Formula, System, Method, Remark, Result
a-Al2O3 slab with 7.2 surface OH per nm², "reaction [CH3S]* + Mo(CO)6 → [CH3S]Mo(CO)5* + CO at a full inhibitor layer of methanethiol (bound by MeSH + OH* → CH3S* + H2O; 4.5 per nm²), less one molecule per cell,, 1.11 nm² supercell, gas pressure 10 Pa", transition-state theory on rev-vdW-DF2//r2SCAN+rVV10, not checked against measurements; an unconfirmed saddle; one patch of a glass that a learned potential made; the slab has a lower form; with estimated vibrations, "log10 of the net rate per site in s⁻¹ at 150 °C, for this reaction in the absence of competing ones -7.5; log10 of the net rate per site in s⁻¹ at 250 °C, for this reaction in the absence of competing ones -6.1; log10 of the net rate per site in s⁻¹ at 350 °C, for this reaction in the absence of competing ones -5.2"
bare W(110), "reaction [C2H3O2]* + Mo(cht)(CO)3 → [C2H3O2]Mo(cht)(CO)2* + CO (Mo(cht)(CO)3 = tricarbonyl(cycloheptatriene)molybdenum) at a full inhibitor layer of acetic acid (bound by AcOH → C2H3O2* + ½ H2; 7.4 per nm²), less one molecule per cell,, 1.48 nm² cell, gas at 10 Pa", transition-state theory on r2SCAN+rVV10, "not checked against measurements; a lower path may exist; from a constrained structure, not a true saddle; with estimated vibrations", "log10 of the net rate per site in s⁻¹ at 150 °C, for this reaction in the absence of competing ones -23.6; log10 of the net rate per site in s⁻¹ at 250 °C, for this reaction in the absence of competing ones -20.0; log10 of the net rate per site in s⁻¹ at 350 °C, for this reaction in the absence of competing ones -17.5"
NH2-functionalized α-cristobalite SiO2(101) (4.9 groups nm⁻²), "reaction N-H* + RuO4 → N-RuO3(OH)*, 1.63 nm² supercell, gas pressure 10 Pa", transition-state theory on rev-vdW-DF2//r2SCAN+rVV10, "this method missed its lab check on sticking probabilities; the product can fall back, so it assumes a further step that takes 1 s; the slab has a lower form; the surface is metastable, as it has a lower form", "log10 of the net rate per site in s⁻¹ at 150 °C, for this reaction in the absence of competing ones -18.9; log10 of the net rate per site in s⁻¹ at 250 °C, for this reaction in the absence of competing ones -17.8; log10 of the net rate per site in s⁻¹ at 350 °C, for this reaction in the absence of competing ones -17.0; log10 of the net rate per site in s⁻¹ at 450 °C, for this reaction in the absence of competing ones -16.4"
"Ru (0001), bare", "reaction Ti(NMe2)4 → Ti(NMe2)3* + NMe2* (Ti(NMe2)4 = tetrakis(dimethylamido)titanium) at a full inhibitor layer of bis(dimethylamino)dimethylsilane (bound by SiMe2(NMe2)2 → SiC6H17N2* + ½ H2; 1.9 per nm²), 1.57 nm² supercell, gas pressure 10 Pa", transition-state theory on r2SCAN+rVV10, "not checked against measurements; a structure isn't fully relaxed; from a constrained structure, not a true saddle; the final products' energy is unknown; the inhibitors move aside, over an unknown barrier; with estimated vibrations", "log10 of the net rate per site in s⁻¹ at 150 °C, for this reaction in the absence of competing ones -31.5; log10 of the net rate per site in s⁻¹ at 250 °C, for this reaction in the absence of competing ones -26.8; log10 of the net rate per site in s⁻¹ at 350 °C, for this reaction in the absence of competing ones -23.6"
a-HfO2 slab with 6.7 surface OH per nm², "reaction [C2H3O2]* + Hf(MeCp)2Me(OMe) → Me* + [C2H3O2]Hf(MeCp)2(OMe)* (Hf(MeCp)2Me(OMe) = methoxo(methyl)bis(methylcyclopentadienyl)hafnium) at a full inhibitor layer of acetic acid (bound by AcOH + OH* → C2H3O2* + H2O; 6.7 per nm²), less one molecule per cell,, 1.19 nm² supercell, gas pressure 10 Pa", transition-state theory on optB88-vdW//r2SCAN+rVV10, "not checked against measurements; one patch of a glass that a learned potential made; the product can fall back, so it assumes a further step that takes 1 s; with estimated vibrations", "log10 of the net rate per site in s⁻¹ at 150 °C, for this reaction in the absence of competing ones -21.3; log10 of the net rate per site in s⁻¹ at 250 °C, for this reaction in the absence of competing ones -20.5; log10 of the net rate per site in s⁻¹ at 350 °C, for this reaction in the absence of competing ones -20.0"
"NH2/NH-terminated amorphous Si3N4 (4.3 NH2/nm², 4.3 NH/nm²)", "reaction [C5HF6O2]* + Mo(CO)6 → [C5HF6O2]Mo(CO)5* + CO at a full inhibitor layer of hexafluoroacetylacetone (enol) (bound by Hhfac + NH2* → C5HO2F6* + NH3; 1.7 per nm²), 1.16 nm² supercell, gas pressure 10 Pa", transition-state theory on optB88-vdW//r2SCAN+rVV10, not checked against measurements; its edge-sharing tetrahedra may be unusually reactive; one patch of a glass that a learned potential made; the slab has a lower form; with estimated vibrations, "log10 of the net rate per site in s⁻¹ at 150 °C, for this reaction in the absence of competing ones -13.4; log10 of the net rate per site in s⁻¹ at 250 °C, for this reaction in the absence of competing ones -10.9; log10 of the net rate per site in s⁻¹ at 350 °C, for this reaction in the absence of competing ones -9.2"
bare TiN(100), "reaction [C5H4N]* + Ru(EtCp)2 → EtCp* + [C5H4N]Ru(EtCp)* (Ru(EtCp)2 = bis(ethylcyclopentadienyl)ruthenium) at a full inhibitor layer of pyridine (bound by pyridine → C5H4N* + ½ H2; 4.5 per nm²), less one molecule per cell,, 1.78 nm² cell, gas at 10 Pa", transition-state theory on optB88-vdW//r2SCAN+rVV10, "not checked against measurements; a structure isn't fully relaxed; from a constrained structure, not a true saddle; its electronic state is in doubt; the final products' energy is unknown; with estimated vibrations", "log10 of the net rate per site in s⁻¹ at 150 °C, for this reaction in the absence of competing ones -61.3; log10 of the net rate per site in s⁻¹ at 250 °C, for this reaction in the absence of competing ones -49.8; log10 of the net rate per site in s⁻¹ at 350 °C, for this reaction in the absence of competing ones -41.9"
"Cu (111), bare", "reaction C2H5* + H2O → C2H6 + OH* at a full inhibitor layer of iodoethane (bound by EtI → C2H5* + I*; 2.7 per nm²), 1.48 nm² supercell, gas pressure 10 Pa", transition-state theory on rev-vdW-DF2//r2SCAN+rVV10, r2SCAN+rVV10 missed its lab check on layers' densities and losses, "log10 of the net rate per site in s⁻¹ at 150 °C, for this reaction in the absence of competing ones -4.3; log10 of the net rate per site in s⁻¹ at 250 °C, for this reaction in the absence of competing ones -3.2; log10 of the net rate per site in s⁻¹ at 350 °C, for this reaction in the absence of competing ones -2.5; log10 of the net rate per site in s⁻¹ at 450 °C, for this reaction in the absence of competing ones -2.0"
bare Mo(110), "reaction HfCp(OMe)3 → Hf(C5H5)(OMe)2* + OMe* (HfCp(OMe)3 = (cyclopentadienyl)trimethoxohafnium), 1.12 nm² cell, gas at 10 Pa", transition-state theory on rev-vdW-DF2//r2SCAN+rVV10, "this method missed its lab check on sticking probabilities; the product can fall back, so it assumes a further step that takes 1 s; with estimated vibrations", "log10 of the net rate per site in s⁻¹ at 150 °C, for this reaction in the absence of competing ones 3.5; log10 of the net rate per site in s⁻¹ at 250 °C, for this reaction in the absence of competing ones 2.7; log10 of the net rate per site in s⁻¹ at 350 °C, for this reaction in the absence of competing ones 2.2; log10 of the net rate per site in s⁻¹ at 450 °C, for this reaction in the absence of competing ones 1.7"